Crystal; Case; Theory; Remark; Core-level Si 2p binding-energy shift (relative to the mean line inside the Si) [eV]
nitrided SiO2 on Si(110); "Si atom (bonded to 4 O at 1.60 to 1.63 Å; 6.2 Å into the amorphous SiO2 from the interface) in a stack"; HSE06 ΔSCF; "atoms' shifts narrowly missed their lab check; one small model of the interface; the frozen core made Si's shifts 12% too large in test molecules; includes this model's interface dipole"; 3.89